* surface reaction BHCl2_ads → BHCl_ads + Cl_ads on single-crystal Mo(321): r2SCAN+rVV10//rev-vdW-DF2 (remark: the same calculation in rev-vdW-DF2 missed its lab check) activation barrier from the adsorbed reactant 0.08 eV, energy of the transition state relative to the gas-phase reactant -2.71 eV
* surface reaction PF2O_ads → PFO_ads + F_ads on single-crystal Ru(0001): rev-vdW-DF2 (remark: this method missed its lab check) activation barrier from the adsorbed reactant 0.86 eV